First-principles data

r2SCAN meta-GGA predicts that BaSrLaInO₅ (space group Pnma) has a mean atomic volume of 17 Å³/atom.
r2SCAN+rVV10 predicts that the (014) surface of Cs6Pb5InBr18 (space group P-1) has an E_surf of 0.2 J/m^2.
r2SCAN+rVV10 predicts that Ba₂GeTe₄ (space group P2₁/m) has an E_form of -1.2 eV atom⁻¹.
r2SCAN meta-GGA gives the CsZr₄Si₄Te₄(010) surface (space group Cmmm) an E_surf of 0.2 J/m^2.
DFT (PBEsol) gives the SrYRh₂(001) surface (space group Pmmn) an E_vac − E_F of 2.5 eV.
r2SCAN meta-GGA predicts that Hf₄Ag₂AlN₂ (space group P6₃/mmc) has an E_form of -0.9 eV atom⁻¹.
r2SCAN meta-GGA gives the (101) surface of Ba2CeOsO6 (space group Fm-3m) (on: cation) an energy of adsorption of CO at a metal or metalloid ion site of -2.17 eV.
HSE06 hybrid DFT gives α-ZnC₂O₄·2H₂O a calculated lowest direct bandgap of 5.09 eV.